Simulation summary

| crystal | system | method | remark | result |
|---|---|---|---|---|
| Σ5 (310)[001] symmetric tilt grain boundary in θ-CuAl2 | - | LAK + Landauer transport | the same calculation in r2SCAN missed its lab check on pure metals' clean boundaries; may include another fault beside the boundary | RA 0.524 fΩ m²; mean probability of electron backscattering at the interface 32.3 %; area-normalized Landauer conductance 0.6163 ×10¹⁵ S/m² |
| the asymmetric 78° grain boundary (1 -2 11)/(6 1 -11) in Os2Al3-type Ru2Al3 | - | r2SCAN + Landauer transport | this method missed its lab check on pure metals' clean boundaries; a form of nearly equal energy has another resistance | RA 3.89 fΩ m²; average electron reflection coefficient, incident from the (1 -2 11) grain 60.6 %; average electron reflection coefficient, incident from the (6 1 -11) grain 65.5 %; area-normalized Landauer conductance 0.1619 ×10¹⁵ S/m² |
| Σ3 (441)/(225)[1-10] asymmetric tilt grain boundary in CsCl-type IrAl | - | r2SCAN + Landauer transport | this method missed its lab check on pure metals' clean boundaries; may not be converged | RA 8.63 fΩ m²; average electron reflection coefficient, incident from the (441) grain 72.7 %; average electron reflection coefficient, incident from the (225) grain 73.0 %; area-normalized Landauer conductance 0.08439 ×10¹⁵ S/m² |
| Ta-terminated NaCl-type TaN(111)/fcc Al(111) heterostructure | bottom layer named first, 13:16 surface-cell coincidence, residual strain ≤ 0.4%, close-packed rows at 14° to those of the preceding crystal | PBEsol+SOC + Landauer transport | the same calculation in r2SCAN missed its lab check on sharp joins of pure metals; an idealized interface; may not be converged | RA 1.43 fΩ m²; average reflection probability for electrons incident from the lower TaN 69.5 %; average probability that an electron coming from the upper Al is reflected 67.6 %; area-normalized Landauer conductance 0.4791 ×10¹⁵ S/m² |
| (11-24)[1-100] STGB in hcp Zr | - | LAK + Landauer transport | the same calculation in r2SCAN missed its lab check; a lower structure may exist; may depend on the cell's size; the boundary changed form in its last relaxation | RA 5.97 fΩ m²; mean probability of electron backscattering at the interface 75.9 %; area-normalized Landauer conductance 0.1273 ×10¹⁵ S/m² |
| the Σ57 (558)[1-10] symmetric tilt grain boundary in bcc W | - | r2SCAN + Landauer transport | this method missed its lab check; may not be converged | RA 1.20 fΩ m²; mean probability of electron backscattering at the interface 50.1 %; area-normalized Landauer conductance 0.4174 ×10¹⁵ S/m² |
| fcc Ir(111) / 4 atomic planes of CsCl-type RuAl(110) / fcc Ir(111) junction | listed from the bottom up, matched at 15:8:15 surface cells, strained by up to 2.2%, close-packed rows parallel, the two leads twinned | r2SCAN + Landauer transport | this method missed its lab check on sharp joins of pure metals; an idealized interface | RA 2.09 fΩ m²; mean probability of electron backscattering at the interface 79.5 %; area-normalized Landauer conductance 0.3810 ×10¹⁵ S/m² |
| fcc Cu(111) / Al2Mo-terminated R-3c Al5Mo(0001) junction | bottom layer named first, 4:1 surface-cell coincidence, residual strain ≤ 1.6%, close-packed rows at 28° to those of the preceding crystal | PBEsol + Landauer transport | the same calculation in r2SCAN missed its lab check on sharp joins of pure metals; an idealized interface; may not be converged | RA 7.46 fΩ m²; average electron reflection coefficient, incident from the bottom Cu 90.3 %; mean electron reflection probability, upper Al<sub>5</sub>Mo side 71.3 %; area-normalized Landauer conductance 0.1083 ×10¹⁵ S/m² |
| asymmetric 24.2° tilt grain boundary about [0001], (8 -9 1 0)/(2 -1 -1 0) in hcp Ru | - | PBEsol + Landauer transport | the same calculation in r2SCAN missed its lab check | RA 0.753 fΩ m²; average electron reflection coefficient, incident from the (8 -9 1 0) grain 50.6 %; average electron reflection coefficient, incident from the (2 -1 -1 0) grain 53.3 %; area-normalized Landauer conductance 0.6896 ×10¹⁵ S/m² |
| Si substituting for Co at the asymmetric 61.9° grain boundary (1 -5 5)/(-7 -1 1) (Σ17) in fluorite CoSi2 | most favorable arrangement found at an antisite density of 1.98 nm⁻² | r2SCAN + Landauer transport | this method missed its lab check on pure metals' clean boundaries; a lower structure may exist; may not be converged | RA 1.64 fΩ m²; average electron reflection coefficient, incident from the (1 -5 5) grain 56.9 %; average electron reflection coefficient, incident from the (-7 -1 1) grain 56.4 %; area-normalized Landauer conductance 0.3452 ×10¹⁵ S/m² |
| the bcc Mo(110) / fcc Ir(111) junction | listed from the bottom up, matched at 14:15 surface cells, strained by up to 1.1%, each crystal's close-packed rows turned from the last one's by 11° | PBEsol+SOC + Landauer transport | the same calculation in r2SCAN missed its lab check; an idealized interface | RA 0.955 fΩ m²; average electron reflection coefficient, incident from the bottom Mo 49.0 %; average probability that an electron coming from the upper Ir is reflected 66.4 %; area-normalized Landauer conductance 0.6045 ×10¹⁵ S/m² |
| bcc Mo(110) / one sheet of graphene / CsCl-type NiAl(110) junction | ordered from the bottom up, 19:26:12 surface-cell coincidence, maximum strain 2.5%, close-packed rows of each crystal rotated from the preceding one's by 5° then 8°, zigzag rows for the 2D layer | LAK + Landauer transport | the same calculation in r2SCAN missed its lab check on sharp joins of pure metals; an idealized interface | RA 13.4 fΩ m²; average electron reflection coefficient, incident from the bottom Mo 93.6 %; mean electron reflection probability, upper NiAl side 93.2 %; area-normalized Landauer conductance 0.06986 ×10¹⁵ S/m² |
| Rh(111) (fcc)/TiSi(010) (FeB-type) contact | bottom layer named first, 15:3 surface-cell coincidence, residual strain ≤ 1.9%, close-packed rows at 8° to those of the preceding crystal | LAK + Landauer transport | the same calculation in r2SCAN missed its lab check on sharp joins of pure metals; an idealized interface; a lower structure may exist | RA 4.55 fΩ m²; average electron reflection coefficient, incident from the bottom Rh 93.3 %; mean electron reflection probability, upper TiSi side 41.5 %; area-normalized Landauer conductance 0.1481 ×10¹⁵ S/m² |
| D022 Al3Ti(112) / 7.3 Cl atoms per nm² / D022 Al3Ti(112) junction | stack order bottom → top, close-packed atomic rows parallel, both electrodes aligned | PBEsol + Landauer transport | the same calculation in r2SCAN missed its lab check on sharp joins of pure metals; an idealized interface | RA 5.12 fΩ m²; mean probability of electron backscattering at the interface 72.4 %; area-normalized Landauer conductance 0.1415 ×10¹⁵ S/m² |
| the fcc Cu(111) / 12 N atoms per nm² / fcc Cu(111) junction | listed from the bottom up, close-packed rows parallel, the two leads twinned | r2SCAN + Landauer transport | this method missed its lab check on sharp joins of pure metals; an idealized interface; a lower structure may exist | RA 3.41 fΩ m²; mean probability of electron backscattering at the interface 79.2 %; area-normalized Landauer conductance 0.2323 ×10¹⁵ S/m² |
| Σ21 (541)[-111] symmetric tilt grain boundary in CsCl-type RuAl | - | r2SCAN + Landauer transport | this method missed its lab check on pure metals' clean boundaries | RA 0.722 fΩ m²; mean probability of electron backscattering at the interface 49.6 %; area-normalized Landauer conductance 0.6870 ×10¹⁵ S/m² |